beta-cristobalite SiO2 in I-42d | PET-OMat-S (machine-learned potential) | relative energy E_rel (reference: P3121 structure) -9.55 meV atom⁻¹
Se in R-3 | r²SCAN+D3(BJ) | relative energy E_rel (reference: P3121 structure) 24.82 meV atom⁻¹